Ge(100)-(2×1), with one SH and one H on each dimer, and every SH on the same side of the row, etch step (*Ge)2(*GeH)Ge(SH) + HF(g) + HF(g) → (*Ge)2GeF(SH) + *GeH2 + HF(g) (HF breaking the Ge-Ge dimer bond, with a second HF as the proton's relay), at a site where one Ge atom starts bonded to S at 2.26, Ge at 2.45, Ge at 2.46, Ge at 2.50 Å, 1.28 nm² cell / transition-state theory on RPBE//r2SCAN+rVV10 (remark: r2SCAN+rVV10 missed its lab check on barriers; the relay never takes the proton) / common logarithm of the elementary-step rate constant in s⁻¹ at 25 °C, referenced to the adsorbed state -10.8
adsorbate-free Si(001)-(2×1), reaction SnH4(g) → SnH3* + H* (dissociative adsorption) at the two atoms of one dimer (bare Si and bare Si), A = 2.36 nm² per surface cell / transition-state theory on r2SCAN+rVV10 (remark: this method missed its lab check on barriers; a barrierless path may exist) / log k (base 10, s⁻¹) referenced to the adsorbed state, T = 400 °C 11.6 / log k (base 10, s⁻¹) referenced to the adsorbed state, T = 600 °C 11.6 / log k (base 10, s⁻¹) referenced to the adsorbed state, T = 800 °C 11.7 / log k (base 10, s⁻¹) referenced to the adsorbed state, T = 1000 °C 11.7
hydroxylated α-cristobalite SiO<sub>2</sub>(101) (single silanols, 4.9 OH/nm²), reaction O-AlH2(NEtMe2)* + H2O → O-AlH(OH)(NEtMe2)* + H2 (co-reactant's ligand exchange; following O-H* + AlH3(NEtMe2) → O-AlH2(NEtMe2)* + H2; the grafted Al is bonded to one O of the surface), in-plane supercell area of 1.63 nm² / transition-state theory on HSE06-D3(BJ)//r2SCAN+rVV10 (remark: r2SCAN+rVV10 missed its lab check on barriers) / decadic logarithm of the unimolecular rate constant (s⁻¹) for reaction of the adsorbed complex at 300 °C 6.9 / decadic logarithm of the unimolecular rate constant (s⁻¹) for reaction of the adsorbed complex at 400 °C 7.6
hydroxylated Al<sub>2</sub>O<sub>3</sub>(0001) of the α phase, with 15.3 bridging OH groups per nm², reaction O-AlMeCl* + N2O → O-AlCl(OMe)* + N2 (oxidant's insertion; following O-H* + AlMe2Cl → O-AlMeCl* + CH4; the grafted Al is bonded to one O and two OH of the surface), in-plane supercell area of 1.37 nm² / transition-state theory on HSE06-D3(BJ)//r2SCAN+rVV10 (remark: not checked against measurements) / decadic logarithm of the unimolecular rate constant (s⁻¹) for reaction of the adsorbed complex at 300 °C -5.6 / decadic logarithm of the unimolecular rate constant (s⁻¹) for reaction of the adsorbed complex at 400 °C -3.0